Q: What does r2SCAN+rVV10 give for tetragonal HfO2 (P42/nmc) whose cation sites are 6.25% La and 3.12% Ce and whose O sites are 1.56% vacant for charge compensation (zero pressure, one Hf29La2CeO63 SQS) (remark: the tetragonal cell is distorted, and is tetragonal only on average)?
A: The mean BEC of La is 4.27 e, the mean BEC of Hf is 5.23 e, the mean BEC of Ce is 5.24 e and the mean BEC of O is -2.63 e.

Q: What does r2SCAN+rVV10 give for the HCN adsorption complex on clean Cu(111) (undissociated, 1.14 molecules/nm²)?
A: The net Bader charge of the adsorbate is -0.73 e and the adsorption-induced work function change is -0.34 eV.

Task: estimate the PBE0-D3(BJ) result for gaseous [In(SH)3]2.
Answer: magnitude of the dipole moment 1.07 D, energy of the highest occupied molecular orbital -7.47 eV, computed HOMO-LUMO energy gap 5.62 eV, vibrational zero-point energy 148.0 kJ/mol, standard entropy S° at 298 K 584 J/(mol K) and harmonic ν̃ of the most intense IR band 369 cm-1

Q: What does rev-vdW-DF2//r2SCAN+rVV10 give for the etch step HBr(g) → Br (on 1 Sn) + H (on 1 O) (HBr splitting its H-Br bond, starting over Sn and O) on clean rutile SnO2(110) surface (simulation box with 1.29 nm² in-plane area) (remark: not checked against measurements; sensitive to the slab's thickness)?
A: The product energy relative to the separated reactants is -2.30 eV.

Task: estimate the r2SCAN-D4//PBE0-D3(BJ) result for the gas-phase reaction BCl(OH)2 → B(OH)2 + Cl (remark: not checked against measurements).
Answer: enthalpy of bond dissociation at 298 K 497.9 kJ/mol

Q: What does ωB97M-V/SMD//B3LYP-D4 give for the third transition state in the aqueous cleavage of the Si-F bond of Si(OSiH3)3-F (a cluster model of fluorinated SiO2) by water (helped by H3PO4) (3 further explicit waters, etchant at 1 mol/L, associative path; at this point: Si-F breaks and H transfer)?
A: The Si–F(leaving group) Wiberg bond index is 0.24, the q_IAO(central Si) is 1.90 e and the intrinsic atomic orbital (IAO) charge of the departing fluorine is -0.61 e.

Task: estimate the transition-state theory on ωB97M-V//r2SCAN+rVV10 result for the reaction [C2H2N3]* + HfCp(NMe2)3 → NMe2* + [C2H2N3]Hf(C5H5)(NMe2)2 (HfCp(NMe2)3 = (cyclopentadienyl)tris(dimethylamido)hafnium) at a full inhibitor layer of 1,2,4-triazole (bound by triazole + NH2* → C2H2N3* + NH3; 3.4 per nm²) on amorphous Si3N4 with 4.3 NH2 and 4.3 NH per nm² (1.16 nm² cell, gas at 10 Pa) (remark: not checked against measurements; from a constrained structure, not a true saddle; its edge-sharing tetrahedra may be unusually reactive; one patch of a glass that a learned potential made; the separated products may be too high; the slab has a lower form; with estimated vibrations).
Answer: log₁₀ of the net reaction rate per surface site (s⁻¹) at 150 °C, side reactions ignored -4.4, log₁₀ of the net reaction rate per surface site (s⁻¹) at 250 °C, side reactions ignored -4.3 and log₁₀ of the net reaction rate per surface site (s⁻¹) at 350 °C, side reactions ignored -4.2

Q: What does a collision-limit estimate on ωB97M(2)//PBE0-D3(BJ) with Lindemann falloff give for the gas-phase reaction SiBr3I → SiBr3 + I (remark: not checked against measurements)?
A: The common logarithm of an upper bound to k in s⁻¹ at 300 °C, N2 bath gas at 100 Pa is -10.8.

Task: estimate the rev-vdW-DF2 result for Ru(CH2CHCH2)* + O* → Ru(CH2CHCH)* + OH* on Ru(0001) (remark: this method missed its lab check).
Answer: barrier height from the separately adsorbed reactants 1.59 eV

Task: estimate the ωB97M-V//ωB97X-D3(BJ) result for the gas-phase dissociation Ru(allyl)Br(CO)2⁺ → RuBr(CO)2⁺ + allyl (remark: not checked against measurements).
Answer: dissociation energy at 0 K 2.83 eV

Task: estimate the DFT-r2SCAN result for a Hf atom (bonded to 6 O at 2.01 to 2.30 Å and 1 N at 2.26 Å; bonded to the added N; 2.7 Å into the monoclinic HfO2(010) from the electrode's outer plane) at interstitial N (1.7 Å into the monoclinic HfO2(010) from the electrode's outer plane) in a stack of monoclinic HfO2(010) film with W(110) top and bottom electrodes and 5.6 × 10¹⁴ cm⁻² of extra oxygen (remark: one small model of the interface; atoms move off their sites).
Answer: net atomic charge of Hf from Bader analysis of the ground state 2.61 e and electron accumulation on the atom upon its core ionization, counted over bands within approx. 1 eV of the Fermi level 0.39

Q: What does ωB97M-V//ωB97X-D3(BJ) give for gaseous Mo(C6H6)2⁺ (cation of: bis(benzene)molybdenum)?
A: The spin degeneracy of the electronic ground state is 2.

Q: What does ωB97M(2)//PBE0-D3(BJ) give for the gas-phase reaction ScCl2(OSiMe3) → ScCl2 + OSiMe3 (remark: not checked against measurements)?
A: The enthalpy of bond dissociation at 298 K is 564.8 kJ/mol.

Task: estimate the ωB97M-V//ωB97X-D3(BJ) result for the gas-phase dissociation PtO2 → PtO + O (remark: not checked against measurements; unsure, as CCSD(T) disagrees).
Answer: D_0 4.34 eV

Task: estimate the RPBE//r2SCAN+rVV10 result for the reaction N(surface) + 3/2 Cl2(g) → 3 Cl(surface) + 1/2 N2(g) on initially bare TiN(100), after replacing 1.4 N per nm² by 3 Cl each (0.71 nm² cell) (remark: not checked against measurements).
Answer: cumulative average reaction energy up to this coverage, starting from zero -4.54 eV

Q: What does DFT-HSE06 give for a Si dangling bond back-bonded to three C atoms near the SiO2/4H-SiC(1-100) interface (0.3 Å on the 4H-SiC side of interface 1) (remark: one site in one model; this method failed its lab check)?
A: The vertical charge transition level (charge 0 to -1) above the valence-band maximum of 4H-SiC is 3.52 eV, the E_relax after vertical transition (0 → -1) is 0.56 eV, the vertical charge transition level (charge -1 to 0) above the valence-band maximum of 4H-SiC is 2.15 eV, the E_relax after vertical transition (-1 → 0) is 0.80 eV and the ΔQ between the relaxed geometries of charge states 0 and -1 is 1.7 amu^½ Å.

Task: estimate the rev-vdW-DF2 result for SiH2F2 adspecies on the Si termination of Mo3Si(110) (remark: this method missed its lab check).
Answer: surface binding energy of the adsorbate, Eb (negative if bound) -1.46 eV and E_form (ref. HF(g), SiH4(g), H2(g)) -3.93 eV

Task: estimate the rev-vdW-DF2 result for a parallel bilayer of MoSi2N4 sliding from AbBcBbA BcCaCcB to AbBcBbA CaAbAaC stacking (registry given bottom first, anions in caps) (remark: not checked against measurements; sensitive to the choice of valence shells).
Answer: formation energy of a shear domain wall within the FK model 1.514 eV/nm, EDW (tensile wall, FK model) 2.537 eV/nm and FK-model width of a tensile domain boundary 12.32 nm

Task: estimate the rev-vdW-DF2 result for Zn(hfac) adsorbed on Rh(111) (hfac: hexafluoroacetylacetonate).
Answer: maximum C–F bond distance in the adsorbate 1.36 Å

Q: What does PBEsol on HSE06 geometries give for Au(Si)-O(i) in Si (charge 0, spin 1/2, about Cs symmetry, nucleus: Au with 4 Si at 2.37 to 2.43 Å, part of the defect, 2.42 Å from the atom with the most spin)?
A: The integrated spin magnetization in the atom's Voronoi volume is 0.141 electrons.

Q: What does r2SCAN + one-dimensional multiphonon theory with HSE06 coupling give for the V(O) defect in monoclinic HfO2 in P21/c, #14 (O site with Hf coordination number 4 and average bond distance 2.20 Å, supercell moment 0 μB for charge 0, 1 μB for charge -1) (remark: from an extrapolated curve; such values missed their lab check badly, and real capture can be far faster)?
A: The σn (direct multiphonon, 300 K, q = 0) is 1.3e-16 cm².

Q: What does scalar-relativistic Hartree-Fock give for an isolated pair of neutral P and Ar atoms (lowest electronic state found, relative to the separate atoms) (remark: not checked against measurements)?
A: The interatomic potential at 1 Å is 86.18 eV, the interatomic potential at 1.1 Å is 57.04 eV, the interatomic potential at 1.2 Å is 37.80 eV, the interatomic potential at 1.3 Å is 25.38 eV, the interatomic potential at 1.4 Å is 17.39 eV and the interatomic potential at 1.5 Å is 12.25 eV.

Q: What does PBE0-D3(BJ) give for gaseous SeMe(OtBu)?
A: The magnitude of the dipole moment is 1.59 D, the energy of the highest occupied molecular orbital is -6.09 eV, the computed HOMO-LUMO energy gap is 5.52 eV, the vibrational zero-point energy is 427.8 kJ/mol, the standard entropy S° at 298 K is 408 J/(mol K) and the harmonic ν̃ of the most intense IR band is 1211 cm-1.

Task: estimate the HSE06-D3(BJ)//r2SCAN+rVV10 result for the reaction BH3(g) → BH2* + H* (dissociative adsorption) at the two atoms of one dimer (bare Ge and bare Ge) on clean 2×1-reconstructed Si(001) with two top layers of Ge (slab model with a 2.36 nm² lateral cell) (remark: not checked against measurements).
Answer: E_ads of the unreacted molecule (negative = bound) -1.40 eV and reaction energy from separated reactants to product -1.43 eV

Q: What does r2SCAN+rVV10 give for the reaction Si-Si + H2 → Si-H + H-Si of one molecule with one Si-Si bond in hydrogenated amorphous silicon-carbon alloy (a-SiC:H) with 42 at.% H (model composition Si40C44H60) (at one 2.49 Å bond picked for a low product, with the attacked Si bonded to 3 C and 1 Si, and the leaving Si to 1 H, 2 C and 1 Si at angles of 96°, 107° and 119° to the bond) (remark: the glass is a bond-switching model; other bonds change too)?
A: The zero-point vibrational energy (ZPVE) correction to the saddle-point energy relative to the free molecule and the gas-free glass is 0.13 eV.

Task: estimate the r2SCAN on r2SCAN+rVV10 geometries result for the reaction Si-O + NH3 → Si-NH2 + H-O of one molecule with one Si-O bond in carbon-doped oxide (SiCOH) with one CH3 for every three Si (amorphous Si30C10O55H30 model) (one bond selected for low ETS, r = 1.62 Å, CN(attacked Si) = 4 O, CN(leaving O) = 2 Si, θ(Si–O–Si) = 122°) (remark: not checked against measurements; the glass is a bond-switching model; the starting state may be no true minimum).
Answer: E(pre-reaction complex) − E(empty glass) − E(free molecule) -0.24 eV

Q: What does HSE06 on r2SCAN+rVV10 geometries give for lead-doped HfO2 in the polar Pca2_1 phase, Pb on 6.25% of cation sites with compensating V_O on 3.12% of O sites (zero pressure, one Hf30Pb2O62 SQS) (remark: not checked against measurements)?
A: The computed E_gap (counting any defect levels) is 4.0 eV.

Task: estimate the harmonic transition-state theory on rev-vdW-DF2 result for the reaction MoHCl3* → MoCl3* + H* on Mo(110) (remark: this method missed its lab check on barriers; further bonds break past the saddle).
Answer: log10 kf(200 °C) in s⁻¹ 7.0, log10 kf(300 °C) in s⁻¹ 8.2, log10 kf(400 °C) in s⁻¹ 9.0 and base-10 logarithm of the per-site reverse rate constant in s⁻¹ at 300 °C and unit coverages 12.4

Q: What does TASK give for an O vacancy near the interface of SiO2 on Si(001) under 1.5% biaxial tension (layer: amorphous SiO2, distance from interface 1: 2.7 Å, bonded atoms: 2 Si) (remark: one site in one model; not converged with the cell's size; the same calculation in HSE06 missed its lab check)?
A: The effective correlation energy U_eff at charge state +1 is -3.32 eV.

Q: What does ωB97M-V/SMD//B3LYP-D4 give for aqueous-phase Si–N bond rupture by the F⁻ ion at a corner Si(NH2)-NH linkage (silicon nitride modelled as a Si4(NH)6 cage with H on its other corners) (explicit solvation by 3 further H2O, 1 mol dm⁻³ etchant, by an associative mechanism) (remark: this method missed its lab check; ωB97M-V's Si-N barriers are far below those from measured etch rates)?
A: The activation free energy at 25 °C (largest rise from the reactants or any earlier minimum) is 55.4 kJ/mol, the log10 of the pseudo-first-order Eyring rate constant per bond in s⁻¹ at 25 °C and 1 mol/L etchant is 3.1 and the log10 of the bimolecular Eyring rate constant per bond (L mol⁻¹ s⁻¹, 25 °C, dilute limit) is 3.1.

Q: What does PBE0-D3(BJ) give for the gas-phase reaction CH3CH2OH → C2H4 + H2O (remark: the same calculation in ωB97M-V missed its lab check on main-group barriers)?
A: The activation enthalpy of an individual reaction step at 298 K is 265.5 kJ/mol and the Eyring activation entropy at 298 K and 1 bar (single step) is 3 J/(mol K).

Q: What does DFT-HSE06 give for B on N's site in BN in F-43m (in its lowest form at each charge) (remark: not checked against measurements)?
A: The change in charged-state formation energy at EF = VBM, q = -2, hydrostatic ΔV/V = -1.5% is 211 meV, the change in charged-state formation energy at EF = VBM, q = -2, hydrostatic ΔV/V = +1.5% is -212 meV, the strain-induced change in formation energy of the defect in charge state -2 with the Fermi level at the valence band maximum, most favourable orientation, (001) biaxial strain of -2% is 221 meV, the strain-induced change in formation energy of the defect in charge state -2 with the Fermi level at the valence band maximum, most favourable orientation, (001) biaxial strain of +2% is -813 meV, the strain-induced shift in formation energy for the lowest-energy defect orientation, uniaxial stress along [110], -1% strain, q = -2, EF = E_VBM is 4 meV and the strain-induced shift in formation energy for the lowest-energy defect orientation, uniaxial stress along [110], +1% strain, q = -2, EF = E_VBM is -207 meV.